DFT results

At the optPBE-vdW level, the BaAgSeF (100) surface (P4/nmm, #129) (8.6 Å slab) shows an ionisation energy of 3.95 eV.
At the r²SCAN+SOC level, the (112̄0) surface of YSeF (yttrium selenide fluoride) (P6₃/mmc, #194) (9.9 Å slab) shows an ionisation energy of 6.44 eV.
According to HISS, the (010) surface of La2SnO5 (Pbam) (9.7 Å film) has an ionisation energy of 5.70 eV.
According to mBEEF, the Ba₄SbBr₅ (010) surface (C2/m, #12) (9.8 Å slab) has an ionisation energy of 4.22 eV.
At the rev-vdW-DF2 level, the SrHSBr (112̄0) surface (P6₃mc, #186) (11.7 Å slab) shows an ionisation energy of 5.86 eV.
According to DFT (PBEsol), a (110)-oriented film of AgBr (silver monobromide) (~14 Å thick) has an ionisation energy of 5.35 eV.
According to r²SCAN+D3(BJ), a sheet of InSbSSe2 (P3m1) (1 layer) (remark: doubtful) has an ionisation energy of 5.47 eV.
According to optPBE-vdW, the ordered Cd₀.₄Hg₀.₆S₀.₂Te₀.₈ (010) surface (Cm, #8) (4.5 Å slab) has an ionisation energy of 5.42 eV.
At the DFT-LDA level, the YCuSi (112̄0) surface (P6₃/mmc, #194) (4.1 Å slab) shows an ionisation energy of 4.05 eV.
According to hybrid DFT (HSE06), the CaZnSbH (112̄0) surface (R3̄m, #166) (6.5 Å slab) has an ionisation energy of 4.58 eV.
At the DFT (r2SCAN) level, the (100) surface of SrS3 (Aea2) (10.1 Å film) shows an ionisation energy of 4.65 eV.
At the DFT (r2SCAN) level, the IrBiO₄ (001) surface (P2₁/c, #14) (3.7 Å slab) shows an ionisation energy of 5.49 eV.
At the hybrid DFT (HSE06) level, the (100) surface of BaZnOS (barium zinc oxysulfide) (Pca2₁, #29) (9.4 Å slab) shows an ionisation energy of 4.94 eV.
According to DFT-LDA, the neutral S(Se) defect (site 2 of 2) in a sheet of Zr₃S₂Se₄ (27-atom supercell) has an ionisation energy of 6.05 eV.
According to revTPSS, the ordered Cs₀.₅Rb₀.₅YSe₂ (112̄0) surface (P6̄m2, #187) (10.4 Å slab) has an ionisation energy of 4.07 eV.
At the vdW-DF-C09 level, the neutral v(S) defect (next to 1 S) in a sheet of AsS₂ (30-atom supercell) shows an ionisation energy of 5.39 eV.
According to BEEF-vdW, the PbSn₅Se₆ (010) surface (C2/m, #12) (12.7 Å slab) has an ionisation energy of 4.82 eV.
According to r²SCAN+rVV10, the As(C) defect in a sheet of CoC₄N₂H₄Cl₂ (1 of 8 replaced) (remark: doubtful) has an ionisation energy of 5.01 eV.
According to r²SCAN+rVV10, the Y₂CN₂O₂ (112̄0) surface (P3̄m1, #164) (5.5 Å slab) has an ionisation energy of 4.54 eV.
According to EV93, a two-dimensional structure of ordered Sn₀.₅Ge₀.₅SSe (P2₁/m, #11) (3L) (remark: doubtful) has an ionisation energy of 5.92 eV.
At the DFT (PBEsol) level, the ordered In₀.₆Ga₀.₄P₀.₈Sb₀.₂ (010) surface (Cm, #8) (4.1 Å slab) shows an ionisation energy of 5.33 eV.
According to BEEF-vdW, a sheet of Hf2ZrSnS8 (C2/m) (2 layers) has an ionisation energy of 6.89 eV.
According to DFT (r2SCAN), the Sr₂OPo (100) surface (P4/nmm, #129) (9.6 Å slab) has an ionisation energy of 3.73 eV.
According to DFT (r2SCAN), the (100) surface of CsCu5Se3 (Pmma) (19.8 Å film) has an ionisation energy of 4.19 eV.